Calculated properties

## ScMnCu4Zn2 in P4/mmm
DFT-r2SCAN results
formation energy: -0.15 eV per atom

## Hf4AlBi2 in I4/mcm
DFT-r2SCAN results
formation energy: -0.30 eV per atom

## ZnSc4N2S in P-6m2
DFT-r2SCAN results
quadrupole coupling size (N): 0.045 MHz
highest NQR line (N): 0.034 MHz
field gradient Vzz (S): 3.42 ×10²¹ V/m²
field gradient's asymmetry (S): 0.00
quadrupole coupling size (S): 5.74 MHz
highest NQR line (S): 2.87 MHz

## Cs2TlIF2 in P4/mmm
r2SCAN+rVV10 results
electron mass (in the ab plane): 0.94 m_e
electron mass (along c): 0.17 m_e

## Sr3In2Cl8 in C2/m
r2SCAN+rVV10 results
distance to the next valence band: 0.16 eV

## Fr3NpCl6 in C2/m
r2SCAN+rVV10 results
distance to the next valence band of its spin: 0.13 eV

## Ag2GeSbS4 in Pmn2_1
DFT-HSE06 results
calculated band gap with spin-orbit coupling: 0.00 eV

## MnIrO6 in C2
r2SCAN+rVV10 results
hole density of states mass: 6.0 m_e
effective density of valence states at 300 K: 3.7e+20 per cm³
distance to the next valence band of its spin: 0.00 eV

## K2TiOs3O12 in C2
DFT-HSE06 results
sizes of the largest moments within atomic spheres (Os): 1.11 μB
sizes of the largest moments within atomic spheres (O): 0.17 μB

## Sr6RhBi2 in P2_1/c
r2SCAN+rVV10 results
magnetic moment: 0.00 μB per atom

## LiCe2TiO6 in P2_1/c
DFT-HSE06 results
sizes of the largest moments within atomic spheres (Ce): 0.61 μB

## FePd3Al4 in P4/mmm
DFT-r2SCAN results
resistivity times mean free path along worst axis: 30.4 ×10⁻¹⁶ Ω m²

## Rb2LiCeI6 in Fm-3m
r2SCAN+U results
electron effective mass: 29.00 electron masses

## La2Pt3Al5 in Cmc2_1
DFT-r2SCAN results
calculated band gap: 0.00 eV

## Ba2Au3GaAl4 in P-4m2
DFT-r2SCAN results
remark: metallic, and in good metals electrons carry most of the heat
bulk over shear modulus: 2.49
longitudinal sound speed: 3.74 km/s
transverse sound speed: 1.91 km/s
mean sound speed: 2.15 km/s
Debye temperature: 226 K
minimum lattice thermal conductivity: 0.53 W/(m K)

## Cs2Th(BO3)2 in R-3m
DFT-r2SCAN results
quadrupole coupling size (Th): 911 MHz
highest NQR line (Th): 273 MHz
field gradient Vzz (B): 2.65 ×10²¹ V/m²
field gradient's asymmetry (B): 0.00
quadrupole coupling size (B): 2.60 MHz
highest NQR line (B): 1.30 MHz

## V3CrFe2 in P4/mmm
DFT-r2SCAN results
absorption of a small sphere in water (400 to 700 nm): 9.1 μm²/μm³
absorption of a small sphere in water (700 to 1350 nm): 5.0 μm²/μm³

## K2PdBrF3 in Amm2
DFT-r2SCAN results
volume: 20.1 Å³ per atom

## SnAs2 in Pa-3
r2SCAN+rVV10 results
field gradient Vzz (Sn): 0.09 ×10²¹ V/m²
field gradient's asymmetry (Sn): 0.00
field gradient Vzz (As): 9.50 ×10²¹ V/m²
field gradient's asymmetry (As): 0.00
quadrupole coupling size (As): 71.5 MHz
highest NQR line (As): 35.7 MHz

## BaAgFeF7 in Cc
DFT-HSE06 results
calculated least direct gap: 3.13 eV

## Zr4Cu3Zn in P4/mmm
DFT-r2SCAN results
volume: 17.7 Å³ per atom

## ordered Ba0.5Sr0.5PbI4 in P2/m
r2SCAN+rVV10 results
energy above hull: 65 meV/atom
cohesive energy: 3.15 eV/atom
density: 4.93 g/cm³
formation energy with spin-orbit coupling: -1.258 eV/atom

## AlHf4N2S in P-6m2
DFT-r2SCAN results
remark: metallic, and in good metals electrons carry most of the heat
bulk over shear modulus: 1.59
longitudinal sound speed: 5.42 km/s
transverse sound speed: 3.17 km/s
mean sound speed: 3.52 km/s
Debye temperature: 425 K
minimum lattice thermal conductivity: 1.1 W/(m K)

## RbKPbBr4 in I4mm
DFT-HSE06 results
calculated least direct gap: 2.77 eV
calculated band gap with spin-orbit coupling: 1.88 eV
calculated least direct gap with spin-orbit coupling: 1.88 eV